crystal, symmetry, case, theory, vacuum work function [eV]
GaZnMg₄, -, "(110)-oriented film, about 12 Å thick, with Al for the outermost Ga", r²SCAN-L, 3.83
Zr3Ti2Ag, P4/mmm, "(110) surface, 4.3 Å film", r²SCAN+SOC, 3.87